Crystal	Space group	Case	Method	Remark	Result
RuPtW	P4/nmm, tetragonal	in the unit cell of WPtCu	DFT (r2SCAN)	doubtful	ω<sub>p</sub> ∥ c 2.679 eV
InPS3	Immm	-	DFT-LDA	-	cell volume per atom 21.3 Å³ per atom
Mo2S2SeTe	Cm	-	PET-OMAD-S+D3(BJ) (machine-learned potential)	-	lowest optical-branch frequency at the BZ center (negative for an imaginary mode) 102.6 cm^-1
Mg2GaBiO6	R3	-1.5% biaxial strain in the (10-10) plane	DFT (r2SCAN)	-	theoretical band gap E<sub>g</sub> 1.92 eV
GaAsSiTe	P3m1	-	DFT-LDA	-	enthalpy of formation -0.10 eV atom⁻¹
YCoAl5	P4/mmm	-	HSE12s+SOC	-	density of states N(E) averaged over approximately E<sub>F</sub> ± 0.2 eV 0.230 states/eV per atom
delta-Ni<sub>2</sub>Al<sub>3</sub>	-	[11-20] axis strained by -3%, remaining dimensions unchanged	MACE-MPA-0 (machine-learned potential)	-	elastic strain energy 10.16 meV per atom; uniaxial normal stress (compression negative) -7.996 GPa
MnSeF	P3m1, trigonal	-	DFT-LDA	without LO-TO splitting	highest phonon wavenumber at q = 0 (without LO–TO splitting) 320 cm^-1
AuO	I41/a	-	DFT (PBEsol)	-	cell volume per atom 14.0 Å³ per atom
ZnMg<sub>3</sub>O<sub>4</sub>	Pm-3m, cubic	biaxially strained by +2% in the (001) plane	HSE06+BSE	-	real part of the complex refractive index at 589 nm with excitonic effects 1.883
AuK<sub>2</sub>Br<sub>2</sub>Cl<sub>2</sub>	Cmmm, orthorhombic	-	HSEsol	-	cell volume per atom 30.7 Å³ per atom
scandium(III) sulfide	R-3, rhombohedral	at a pressure of 2 GPa	DFT (PBEsol)	-	lowest optical-branch frequency at the BZ center (negative for an imaginary mode) 123.8 cm^-1; mean electronic dielectric constant ε<sub>∞</sub> 8.493; mean long-wavelength refractive index 2.914; double refraction (n<sub>e</sub> − n<sub>o</sub>) -0.126